{"compound": "Rb2K2OBr2", "space_group": "#139", "method": "MACE-MPA-0 (machine-learned potential)", "VRH shear modulus G [GPa]": 7.56, "VRH-averaged elastic modulus E [GPa]": 19.34, "C11 [GPa]": 25.72, "C12 [GPa]": 7.48, "C13 [GPa]": 8.42, "C33 [GPa]": 31.95}
{"compound": "BaLa2InN", "space_group": "P4/mmm", "method": "PET-OMat-S (machine-learned potential)", "VRH shear modulus G [GPa]": 26.91, "VRH-averaged elastic modulus E [GPa]": 67.73, "C11 [GPa]": 94.61, "C12 [GPa]": 42.52, "C13 [GPa]": 20.38, "C33 [GPa]": 73.76}
{"compound": "chalcopyrite BeSiAs2", "space_group": "I-42d", "method": "PET-OMAD-S (machine-learned potential)", "VRH shear modulus G [GPa]": 51.67, "VRH-averaged elastic modulus E [GPa]": 126.5, "C11 [GPa]": 123.2, "C12 [GPa]": 51.54, "C13 [GPa]": 52.92, "C33 [GPa]": 125.4}
{"compound": "NaMgBi", "space_group": "F-43m", "method": "AM05", "VRH shear modulus G [GPa]": 16.98, "VRH-averaged elastic modulus E [GPa]": 42.50, "C11 [GPa]": 51.22, "C12 [GPa]": 17.12, "C44 [GPa]": 16.94, "Hill-averaged Poisson ratio": 0.251}
{"compound": "Eu2AgMg", "space_group": "#38", "method": "SevenNet-l3i5 (machine-learned potential)", "remark": "doubtful: it relaxed to a cell whose proportions differ from the given one's by over 8%", "VRH shear modulus G [GPa]": 9.04, "VRH-averaged elastic modulus E [GPa]": 24.44, "Hill-averaged Poisson ratio": 0.351, "vL (polycrystal) [km s⁻¹]": 2.626, "aggregate shear-wave velocity VS [km s⁻¹]": 1.257, "Debye temperature from elastic constants [K]": 133.0}
{"compound": "GaB2N2P", "space_group": "#119", "method": "PET-OMAD-S (machine-learned potential)", "VRH shear modulus G [GPa]": 136.9, "VRH-averaged elastic modulus E [GPa]": 335.1, "C11 [GPa]": 383.0, "C12 [GPa]": 50.03, "C13 [GPa]": 144.3, "C33 [GPa]": 395.7}
{"compound": "Ti2FeZn3", "space_group": "#166", "method": "DFT-PBEsol", "remark": "doubtful", "VRH shear modulus G [GPa]": 80.34, "VRH-averaged elastic modulus E [GPa]": 199.7, "C11 [GPa]": 227.1, "C12 [GPa]": 84.17, "C13 [GPa]": 76.81, "C33 [GPa]": 234.1}
{"compound": "Ti3NbC2", "space_group": "#166", "method": "MACE-MPA-0 (machine-learned potential)", "VRH shear modulus G [GPa]": 49.70, "VRH-averaged elastic modulus E [GPa]": 135.0, "C11 [GPa]": 321.8, "C12 [GPa]": 114.8, "C13 [GPa]": 87.10, "C33 [GPa]": 229.0}
{"compound": "Ag2HgSnS2Se2", "space_group": "#5", "method": "MACE-MPA-0 (machine-learned potential)", "VRH shear modulus G [GPa]": 11.82, "VRH-averaged elastic modulus E [GPa]": 32.52, "Hill-averaged Poisson ratio": 0.376, "vL (polycrystal) [km s⁻¹]": 3.212, "aggregate shear-wave velocity VS [km s⁻¹]": 1.432, "Debye temperature from elastic constants [K]": 159.8}
{"compound": "W4Cu", "space_group": "#87", "method": "DFT-PBEsol", "VRH shear modulus G [GPa]": 84.65, "VRH-averaged elastic modulus E [GPa]": 230.7, "C11 [GPa]": 405.1, "C12 [GPa]": 183.2, "C13 [GPa]": 239.5, "C33 [GPa]": 391.6}
{"compound": "CuGa3Sb2Te2", "space_group": "#115", "method": "PET-OMAD-S (machine-learned potential)", "VRH shear modulus G [GPa]": 24.58, "VRH-averaged elastic modulus E [GPa]": 63.54, "C11 [GPa]": 89.25, "C12 [GPa]": 23.39, "C13 [GPa]": 40.76, "C33 [GPa]": 71.07}
{"compound": "KCuTe", "space_group": "#194", "method": "DFT-PBEsol", "VRH shear modulus G [GPa]": 20.56, "VRH-averaged elastic modulus E [GPa]": 51.14, "C11 [GPa]": 93.45, "C12 [GPa]": 35.54, "C13 [GPa]": 11.68}